Computed values

Compound	Symmetry	System	Functional	Remark	Seebeck coefficient (1e+18 cm⁻³ doping, 300 K) [uV/K]	Seebeck coefficient (1e+19 cm⁻³ doping, 300 K) [uV/K]	Seebeck coefficient (1e+20 cm⁻³ doping, 300 K) [uV/K]	Seebeck coefficient (1e+21 cm⁻³ doping, 300 K) [uV/K]
arsenopyrite-type RuSbTe	P21/c	electrons	r2SCAN + spin-orbit coupling	The undoped crystal's own electrons and holes change the coefficient by 10 μV/K or more up to 10¹⁸ per cm³ at 600 K and up to 10¹⁹ at 900 K, and the second set's often at heavier doping and lower temperature too. Those values, of which some even have their sign reversed, hang on the gap, and on giving electrons and holes the same relaxation time. r2SCAN usually makes a gap too narrow. HSE06 gives these bands a gap of 1.05 eV	-625	-428	-242	-112